Calculations on gaseous ZnFI⁻ (doublet, anion of: fluoroiodozinc) with ωB97X-D3(BJ) yield a vibrational wavenumber in the harmonic approximation (mode 1 out of 3, lowest first) of 99 cm⁻¹, a vibrational wavenumber in the harmonic approximation (mode 2 out of 3, lowest first) of 178 cm⁻¹ and a vibrational wavenumber in the harmonic approximation (mode 3 out of 3, lowest first) of 492 cm⁻¹. With r²SCAN, we obtain for a H interstitial defect next to a H interstitial defect (H_i–H_i) in 2H-WSe2 (2H polytype, at the measured lattice, charge 0, Ci but nearly C2h symmetry, local vibrational mode: the highest of 5, mainly a stretch of H-H) a harmonic frequency ω of 4157 cm⁻¹ and an ω_harm (H → D at both defect H sites) of 2940 cm⁻¹. With r²SCAN, we obtain for a H interstitial defect next to Mg substituting for Si (H_i–Mg_Si) in 4H-SiC (4H polytype, charge -1, Cs symmetry, local vibrational mode: the highest of 3, mainly a stretch of C-H) (remark: rough, as the stretch pulls hard on its neighbours) a harmonic frequency ω of 3131 cm⁻¹, a harmonic wavenumber with deuterium substituted for the hydrogen atom of the defect of 2288 cm⁻¹ and a harmonic LVM frequency ω with ¹³C instead of ¹²C at one C neighbor 1.09 Å from the defect H atom of 3123 cm⁻¹. Calculations on the band of the wag of GeH2 bonded to two Si (mixed with the twist of GeH2 bonded to two Si; one mode per cell) at the reacting site before the step Cl* + H* → HCl(g) (with one atom from each of two neighbouring top atoms that aren't dimerised (SiH-Cl and GeH-H); each site atom also has an outer H) on otherwise H-covered Si(001)-2×1 (2.4 nm² cell) with GGA-PBEsol yield a harmonic frequency ω of 562 cm⁻¹. Calculations on interstitial N in β-Si3N4 in P63/m (charge 0, C1 but nearly Cs symmetry, local vibrational mode: the 2nd highest of 2, an asymmetric Si-N-Si stretch, in a phonon gap) with r²SCAN (remark: its lab check passed, but had no case like this) yield a harmonic frequency ω of 824 cm⁻¹, a harmonic LVM frequency (defect nitrogen as ¹⁵N instead of ¹⁴N) of 817 cm⁻¹ and a harmonic frequency with ¹⁵N substituted for ¹⁴N at an N site 1.32 Å from the defect N atom of 814 cm⁻¹. With r²SCAN+rVV10, we obtain for the band of the bend of OH bonded to two Al (one mode per cell) at the reacting site after the step O-HfCl3* + H2O → O-HfCl2(OH)* + HCl (earlier: HfCl4 binds at O-H and loses Cl as HCl) on hydroxylated α-Al2O3(0001), with 15.3 bridging OH per nm² (1.4 nm² cell) (remark: such values missed their lab check in r2SCAN+rVV10; the product may have lower forms) a harmonic frequency ω of 973 cm⁻¹ and a harmonic vibrational frequency upon H-to-D isotopic substitution of 733 cm⁻¹. Calculations on gaseous GeO(OH) (name: hydroxooxogermanium) with ωB97X-D3(BJ) yield a vibrational wavenumber in the harmonic approximation (mode 1 out of 6, lowest first) of 173 cm⁻¹, a vibrational wavenumber in the harmonic approximation (mode 2 out of 6, lowest first) of 395 cm⁻¹, a vibrational wavenumber in the harmonic approximation (mode 3 out of 6, lowest first) of 693 cm⁻¹, a vibrational wavenumber in the harmonic approximation (mode 4 out of 6, lowest first) of 723 cm⁻¹, a vibrational wavenumber in the harmonic approximation (mode 5 out of 6, lowest first) of 880 cm⁻¹ and a vibrational wavenumber in the harmonic approximation (mode 6 out of 6, lowest first) of 3839 cm⁻¹. With RPBE, we obtain for a H interstitial defect (H_i) in Ge (at the measured lattice, charge -1, C3v symmetry, local vibrational mode: the 2nd highest of 2, a bend or wag of H across its bond to Ge, 2-fold degenerate) (remark: the cell may be too small) a harmonic vibrational frequency (64-site supercell, single k-point) of 725 cm⁻¹. With rev-vdW-DF2, we obtain for the band of the bend of SiH bonded to two Ge and Si (2 modes per cell) at the reacting site before the step Si-H* + MoO2Cl2 → Si-MoO2Cl* + HCl on (2×1)-reconstructed Si0.5Ge0.5(100) surface with each dimer atom capped by a single H (in-plane cell area of 1.2 nm²) (remark: one random arrangement of the alloy) a harmonic band position averaged over modes with intensities as weights of 581 cm⁻¹. With ωB97X-D3(BJ), we obtain for gaseous PHBr⁻ (singlet, anion of: bromohydridophosphorus) a vibrational wavenumber in the harmonic approximation (mode 1 out of 3, lowest first) of 340 cm⁻¹, a vibrational wavenumber in the harmonic approximation (mode 2 out of 3, lowest first) of 807 cm⁻¹ and a vibrational wavenumber in the harmonic approximation (mode 3 out of 3, lowest first) of 2364 cm⁻¹. Calculations on gaseous RuO2H⁻ (singlet, anion of: hydridodioxoruthenium) with ωB97X-D3(BJ) yield a vibrational wavenumber in the harmonic approximation (mode 1 out of 6, lowest first) of 289 cm⁻¹, a vibrational wavenumber in the harmonic approximation (mode 2 out of 6, lowest first) of 345 cm⁻¹, a vibrational wavenumber in the harmonic approximation (mode 3 out of 6, lowest first) of 704 cm⁻¹, a vibrational wavenumber in the harmonic approximation (mode 4 out of 6, lowest first) of 955 cm⁻¹, a vibrational wavenumber in the harmonic approximation (mode 5 out of 6, lowest first) of 1010 cm⁻¹ and a vibrational wavenumber in the harmonic approximation (mode 6 out of 6, lowest first) of 1959 cm⁻¹. Calculations on the band of the twist of CH2 bonded to two C (mixed with the rock of CH3 bonded to C; bend of CH bonded to two C and Ru; one mode per cell) at the reacting site after the step O-H* + Ru(EtCp)(dmpd) → O-Ru(EtCp)* + Hdmpd (dmpd = 2,4-dimethylpentadienyl) on hydroxylated α-cristobalite SiO2(101) (single silanols, 4.9 OH/nm²) (in-plane cell area of 1.6 nm²) with rev-vdW-DF2 (remark: such values missed their lab check in r2SCAN+rVV10; the product may have lower forms) yield a harmonic frequency ω of 1244 cm⁻¹. With GGA-PBEsol, we obtain for the band of the skeletal bend at Hf bonded to seven O (mixed with the Hf-O stretch of O bonded to C and Hf; antisymmetric Hf-O stretch of O bonded to C and two Hf; one mode per cell) at the reacting site after the step O-H* + Hf(OMe)4 → O-Hf(OMe)3* + MeOH on HfO2(-111) (monoclinic, hydroxylated, terminal OH 2.3/nm², bridging OH 2.3/nm²) (in-plane cell area of 1.3 nm²) (remark: such values missed their lab check in r2SCAN+rVV10; the product may have lower forms; less sure, as it couples to atoms that were held) a harmonic frequency ω of 457 cm⁻¹. Calculations on interstitial N in HfZrO4 in Pc (polar orthorhombic phase, Hf and Zr in alternate (001) planes, charge +1, C1 symmetry, local vibrational mode: the only one) with PBEsol at r²SCAN's lattice (remark: its lab check passed, but had no case like this) yield a harmonic frequency ω of 1003 cm⁻¹. Calculations on gaseous MgI2 (name: magnesium diiodide) with ωB97X-D3(BJ) yield a vibrational wavenumber in the harmonic approximation (mode 1 out of 4, lowest first) of 80 cm⁻¹, a vibrational wavenumber in the harmonic approximation (mode 2 out of 4, lowest first) of 82 cm⁻¹, a vibrational wavenumber in the harmonic approximation (mode 3 out of 4, lowest first) of 149 cm⁻¹ and a vibrational wavenumber in the harmonic approximation (mode 4 out of 4, lowest first) of 492 cm⁻¹. With rev-vdW-DF2, we obtain for the band of the Al-O stretch of OH2 bonded to Al (mixed with the motion of the slab's own bonds; 2 modes per cell) on AlN(0001) with Al on-top site coverages θ(OH) = 0.75 and θ(H2O) = 0.25 (in-plane cell area of 1.0 nm²) (remark: the slab has an unscreened polarization field) a harmonic band position averaged over modes with intensities as weights of 584 cm⁻¹. With r²SCAN, we obtain for a H interstitial defect next to C substituting for O (H_i–C_O) in monoclinic Ga2O3 (charge +3, at a 3-fold site of O, C1 but nearly Cs symmetry, local vibrational mode: the highest of 5, mainly a stretch of C-H) a harmonic frequency ω of 3060 cm⁻¹, a harmonic wavenumber with deuterium substituted for the hydrogen atom of the defect of 2247 cm⁻¹ and a harmonic wavenumber ν̃ with the defect's carbon-12 atom replaced by carbon-13 of 3051 cm⁻¹. Calculations on a H interstitial defect next to a missing As atom (H_i–V_As) in CuAu-I ordered In0.5Ga0.5As in #115 (In and Ga in alternate (001) planes (the real alloy is mostly random), charge 0, Cs symmetry, local vibrational mode: the highest of 3, mainly a stretch of Ga-H) with PBEsol at r²SCAN's lattice (remark: the structure may be metastable in r2SCAN) yield a harmonic vibrational frequency (64-site supercell, single k-point) of 1713 cm⁻¹. With r²SCAN, we obtain for a H interstitial defect next to a missing Zr atom (H_i–V_Zr) in m-ZrO2 (charge -3, C1 symmetry, local vibrational mode: the highest of 2, mainly a stretch of O-H) (remark: the structure may be metastable in r2SCAN; rough, as the stretch pulls hard on its neighbours) a harmonic frequency ω of 3353 cm⁻¹, a harmonic wavenumber with deuterium substituted for the hydrogen atom of the defect of 2445 cm⁻¹ and a harmonic wavenumber after ¹⁶O → ¹⁸O isotopic substitution of one oxygen atom 0.98 Å from the defect's hydrogen of 3342 cm⁻¹. With HSE06 at r²SCAN's lattice, we obtain for Ti substituting for Mg next to B substituting for Mg (Ti_Mg–B_Mg) in MgO (charge +2, C1 but nearly Cs symmetry, local vibrational mode: the highest of 4) (remark: its lab check passed, but had no case like this) a harmonic frequency ω of 1187 cm⁻¹. With ωB97X-D3(BJ), we obtain for gaseous ZrH3 (name: zirconium trihydride) a vibrational wavenumber in the harmonic approximation (mode 1 out of 6, lowest first) of 202 cm⁻¹, a vibrational wavenumber in the harmonic approximation (mode 2 out of 6, lowest first) of 655 cm⁻¹, a vibrational wavenumber in the harmonic approximation (mode 3 out of 6, lowest first) of 656 cm⁻¹, a vibrational wavenumber in the harmonic approximation (mode 4 out of 6, lowest first) of 1634 cm⁻¹, a vibrational wavenumber in the harmonic approximation (mode 5 out of 6, lowest first) of 1635 cm⁻¹ and a vibrational wavenumber in the harmonic approximation (mode 6 out of 6, lowest first) of 1675 cm⁻¹. With ωB97X-D3(BJ), we obtain for gaseous CH2⁻ (doublet, anion of: methylene) a vibrational wavenumber in the harmonic approximation (mode 1 out of 3, lowest first) of 1308 cm⁻¹, a vibrational wavenumber in the harmonic approximation (mode 2 out of 3, lowest first) of 2770 cm⁻¹ and a vibrational wavenumber in the harmonic approximation (mode 3 out of 3, lowest first) of 2829 cm⁻¹. Calculations on gaseous WCl3 (name: tungsten trichloride) with ωB97X-D3(BJ) yield a vibrational wavenumber in the harmonic approximation (mode 1 out of 6, lowest first) of 73 cm⁻¹, a vibrational wavenumber in the harmonic approximation (mode 2 out of 6, lowest first) of 98 cm⁻¹, a vibrational wavenumber in the harmonic approximation (mode 3 out of 6, lowest first) of 98 cm⁻¹, a vibrational wavenumber in the harmonic approximation (mode 4 out of 6, lowest first) of 406 cm⁻¹, a vibrational wavenumber in the harmonic approximation (mode 5 out of 6, lowest first) of 428 cm⁻¹ and a vibrational wavenumber in the harmonic approximation (mode 6 out of 6, lowest first) of 428 cm⁻¹. Calculations on the P self-interstitial (P_i) in GaP (charge +1, Cs symmetry, local vibrational mode: the highest of 6 found about its light atoms) with HSE06 at r²SCAN's lattice (remark: further local modes may be missing) yield a harmonic vibrational frequency (64-site supercell, single k-point) of 501 cm⁻¹.